DFT results

crystal & system & method & shortest Sn-O distance (center to ligand) [Å] & longest Sn-O distance (center to ligand) [Å] & smallest O-Sn-O angle [degrees] & largest O-Sn-O angle [degrees] \\
\hline
gaseous Sn(OMe)4⁺ & doublet, cation of: tetramethoxotin & ωB97X-D3(BJ) & 1.900 & 2.190 & 95 & 120 \\
gaseous Sn(acac)2⁻ & doublet, anion of: bis(acetylacetonato)tin & ωB97X-D3(BJ) & 2.059 & 2.718 & 71 & 151 \\
gaseous Sn(OAc)2⁺ & doublet, cation of: bis(acetato)tin & ωB97X-D3(BJ) & 2.086 & 2.147 & 62 & 147 \\